First-principles data

Calculations on orthorhombic Li2Si5O11 [No. 39] with r²SCAN+rVV10 yield a ρ of 2.49 g/cc, an energy above the lowest-energy combination of other phases of 12 meV atom⁻¹ and a cohesive energy Ec of 6.21 eV atom⁻¹.
Calculations on rhombohedral Pt2KPo3 [No. 166] with r²SCAN+rVV10 yield a ρ of 9.43 g/cc, an energy above the lowest-energy combination of other phases of 26 meV atom⁻¹, a cohesive energy Ec of 3.85 eV atom⁻¹ and an electronic DOS g(EF) of 0.02 per eV per atom.
Calculations on cubic In2RhLi [No. 225] with r2SCAN meta-GGA yield a planar-surface αs of 34 %, a Q_LSP (−ε′/ε″) at 633 nm of 0.05, a reflectivity at 633 nm of 41 %, a daylight transmittance at a film thickness of 10 nm of 40 %, a polarization-dependent reflectance difference (633 nm) of 0 points and a ratio of the second-largest to the largest principal plasma energy of 1.
Calculations on monoclinic RhAlCu2O4 [No. 12] with r2SCAN meta-GGA yield a magnetic moment per atom of 0.0 μ_B/atom.